First-principles data

Formula  Symmetry  Theory  Hole mass in the heaviest direction [m_e]  Hole density of states mass [m_e]  Effective density of valence states at 300 K [per cm³]
BiInS  C2/m, #12  HSE06 + SOC  3.6  0.69  1.4e+19
alpha-SnO  P4/nmm  HSE06 + SOC  2.0  2.0  6.9e+19
Ba5P4  Cmce, #64  HSE06 + SOC  5.1  1.0  2.5e+19
V2Se3  P21/m, #11  HSE06  0.98  1.3  3.8e+19
weberite-type Ag2Te2O7  -  HSE06 + SOC  10  8.7  6.4e+20
Bi4GeSe7  P-3m1, #164  HSE06 + SOC  0.78  0.22  2.6e+18
BiPd2O4  P-1, #2  HSE06 + SOC  19  4.2  2.2e+20
B-phase VO2  -  HSE06  21  3.6  1.7e+20